trigonal TlMnNpBr6 (P-31c, #163)
functional: r²SCAN+U+rVV10 shifted to the HSE06 gap
onset of direct absorption at 1 per μm: 4.57 eV
calculated onset above band gap: 0.88 eV
onset of direct absorption at 10 per μm: 4.66 eV
direct absorption at 589 nm: 0.00 per μm
efficiency of an ideal solar cell 0.5 μm thick by direct absorption: 0.1 %

hexagonal LuCuO2 (P63/mmc, #194)
functional: r²SCAN shifted to the HSE06 gap
onset of direct absorption at 1 per μm: 4.26 eV
calculated onset above band gap: 0.35 eV
onset of direct absorption at 10 per μm: 4.34 eV
direct absorption at 589 nm: 0.00 per μm
efficiency of an ideal solar cell 0.5 μm thick by direct absorption: 0.0 %

trigonal Tl3Mg2ZnF9 (P-3m1, #164)
functional: r²SCAN shifted to the HSE06 gap
onset of direct absorption at 1 per μm: 5.28 eV
calculated onset above band gap: 0.14 eV
onset of direct absorption at 10 per μm: 5.39 eV
direct absorption at 589 nm: 0.00 per μm
efficiency of an ideal solar cell 0.5 μm thick by direct absorption: 0.0 %

monoclinic Ni2CoCl6 (C2/m, #12)
functional: r²SCAN+U+rVV10 shifted to the HSE06 gap
onset of direct absorption at 1 per μm: 4.52 eV
calculated onset above band gap: 0.34 eV
onset of direct absorption at 10 per μm: 4.71 eV
direct absorption at 589 nm: 0.00 per μm
efficiency of an ideal solar cell 0.5 μm thick by direct absorption: 0.0 %